DFT results

[r²SCAN+rVV10//rev-vdW-DF2] reaction Ru(CH2CHCHCH2)(PhEt)* → Ru(cyclo[C(CH2CH2)CHCHCHCHCH])(CH2CHCHCH2)* + H* on Ru(10-15), PhEt: ethylbenzene (remark: this method puts whole depositions too far uphill; a bond is so stretched that an adsorbate may be little more than its pieces): energy of reaction with all species adsorbed separately = -1.59 eV
[RPBE//rev-vdW-DF2] loss of one O atom from adsorbed HCOO to the Mo(111) surface, leaving HCO* and O* (remark: not checked against measurements): energy of reaction with all species adsorbed separately = -0.05 eV
[optB88-vdW//r²SCAN+rVV10] methyl-terminated amorphous SiO₂ with residual OH (2.8 Si-CH₃ and 1.4 OH per nm²), a model of SiOCH, reaction O-H* + HfCp(OMe)3 → O-Hf(C5H5)(OMe)2* + MeOH (HfCp(OMe)3 = (cyclopentadienyl)trimethoxohafnium), in-plane cell area 1.45 nm² (remark: not checked against measurements; one patch of a glass that a learned potential made; the slab may have a lower form): ΔE, separated reactants → adsorbed products = -1.52 eV, overall reaction energy, separated reactants to separated products = -0.94 eV, product desorption energy = 0.58 eV